r2SCAN-D4//ωB97X-D3(BJ) predicts that the gas-phase dissociation BCl2(dmae) → BCl(dmae) + Cl (dmae: 2-dimethylaminoethoxo) (remark: not checked against measurements) has a bond dissociation energy at 0 K of 4.97 eV.

ωB97M-V//ωB97X-D3(BJ) gives the gas-phase bond fission N2F2 → 2 NF (parent molecule: difluorodiazene) (remark: not checked against measurements) a bond dissociation energy at 0 K of 3.95 eV.

r2SCAN-D4//ωB97X-D3(BJ) gives the gas-phase dissociation Ru(allyl)Br(CO)3 → RuBr(CO)3 + allyl (remark: not checked against measurements) a bond dissociation energy at 0 K of 2.44 eV.

B2GP-PLYP-D3(BJ)//ωB97X-D3(BJ) gives the gas-phase dissociation GeOBr → GeO + Br (remark: not checked against measurements) a bond dissociation energy at 0 K of 0.65 eV.